First-principles data

| Crystal | Symmetry | System | experimental value | Functional | Remark | Magnetization M [μB per atom] |
|---|---|---|---|---|---|---|
| N$_{4}$Ta$_{2}$VZr | Cmmm | pressurized to 3 GPa | - | r2SCAN | doubtful | 0.00 |
| F$_{3}$Ni$_{3}$O$_{4}$P | R3 | - | - | PBE+U | - | 0.00 |
| Fe$_{3}$Ni$_{3}$Pt$_{2}$ | Pmmm | [100]–[010] shear strain: +4.5% | - | r2SCAN | - | 1.55 |
| Sc2Mo2MnGe3 | Ibam | - | - | PBE | - | 0.28 |
| CrPdOSe | Pm | +3% uniaxial strain along [100], other dimensions held | - | LDA | - | 0.00 |
| manganese phosphorus trisulfide | C2/m | uniaxially strained by -4.5% along [100] | - | rev-vdW-DF2 | - | 0.00 |
| nickel chromite | Imma | - | NiCr2O4 (spinel, Fd-3m): saturation moment per atom 0.0457 μB | PBE | - | 0.28 |
| AlAuNi | I-4m2 | cell parameters taken from NiCuAl | - | PBE | - | 0.00 |